First-principles data

crystal; method; remark; log10 of the high-pressure-limit unimolecular rate constant k∞ in s⁻¹ at 200 °C; log10 of the high-pressure-limit unimolecular rate constant k∞ in s⁻¹ at 300 °C; log10 of the high-pressure-limit unimolecular rate constant k∞ in s⁻¹ at 400 °C
gas-phase reaction InMe2(NiPr2) → InHMe2 + iPrN=CMe2; transition-state theory on r²SCAN-D4//PBE0-D3(BJ); not checked against measurements; 1.2; 3.3; 4.8
gas-phase reaction AsH2(SMe) → AsH + MeSH; transition-state theory on CCSD(T)//PBE0-D3(BJ); "not checked against measurements; the products need a change of spin"; -6.3; -2.8; -0.3
gas-phase reaction Nb(OEt)5 → Nb(OH)(OEt)4 + C2H4; transition-state theory on ωB97M-V//PBE0-D3(BJ); not checked against measurements; -14.9; -9.9; -6.3
gas-phase reaction Y(iPr)3 → YH(iPr)2 + propene; transition-state theory on r²SCAN-D4//PBE0-D3(BJ); "not checked against measurements; the saddle lies below the separated products"; 6.6; 7.7; 8.5